First-principles data

The (10-11) surface of CaNi4B [P6/mmm] (no spin) was studied in DFT-PBEsol, where its E_surf equals 2.0 J m-2.
Within r2SCAN+rVV10, the (130) surface of Y4HgSe2 [Cmcm] is found to have an E_surf of 0.9 J m-2.
Within DFT-r2SCAN, tau-boride Co21Al2B6(111) is found to have an E_surf of 2.4 J m-2.
BaSr2(PO4)2(0001) [R-3m] was studied in DFT-r2SCAN, where its E_surf equals 0.6 J m-2.
Rh3Zn2Sb(10-13) [P-3m1] was studied in DFT-r2SCAN, where its E_surf equals 1.3 J m-2.
Within r2SCAN+rVV10, the (021) surface of Pb8Sn7WTe16 [Cm] is found to have an E_surf of 0.3 J m-2.
Within r2SCAN+rVV10, Bi2AsS(01-12) [R-3m] (remark: perhaps lowered by a distortion) is found to have an E_surf of 0.2 J m-2.
Ba2IrO3(112) [Immm] was studied in DFT-r2SCAN, where its E_surf equals 0.8 J m-2.
The (10-14) surface of Mn2Fe5Al [R-3m] was studied in DFT-r2SCAN, where its E_surf equals 1.9 J m-2.
ZrNi4Ge2(221) [P4_2/mnm] (no spin) was studied in DFT-r2SCAN, where its E_surf equals 1.9 J m-2.
Within DFT-r2SCAN, Hf2RuAl3(10-10) [P6_3/mmc] is found to have an E_surf of 1.8 J m-2.
The (20-1) surface of Zn2Ge2AsP3 [C2] was studied in DFT-r2SCAN, where its E_surf equals 0.9 J m-2.